First-principles data

HfSnSeS3, sheet, -0.8% uniaxial strain in its plane, at right angles to a shortest lattice vector by revPBE (remark: doubtful: the gap is so narrow that the bands may be inverted) -> hole mass (harmonic mean over directions) 0.413 m_e